{"formula": "wurtzite GaN", "sg": "P63mc", "case": "Mn on Ga's site next to P on N's site, charge 0, spin 2, about C3v symmetry, nucleus: Ga with 4 N at 1.94 to 2.01 Å, 4.65 Å from the atom with the most spin", "xc": "DD-PBE0 on HSE06 geometries", "⁶⁹Ga nuclear quadrupole coupling eQV_zz/h [MHz]": 12.3, "N↑ − N↓ in the atom's Voronoi cell [electrons]": 0.001}
{"formula": "beta-gallium oxide", "sg": "C2/m", "case": "Be-Si pair (Be_Ga–Si_Ga), charge +1, spin 1/2, on the Ga site with 4 O at a mean 1.84 Å and the Ga site with 4 O at a mean 1.84 Å, about Cs symmetry, nucleus: Ga with 6 O at 1.92 to 2.08 Å, 4.2 Å from the atom with the most spin, mean of 2 alike", "xc": "PBEsol on HSE06 geometries", "⁶⁹Ga nuclear quadrupole coupling eQV_zz/h [MHz]": 20.2, "N↑ − N↓ in the atom's Voronoi cell [electrons]": 0.000}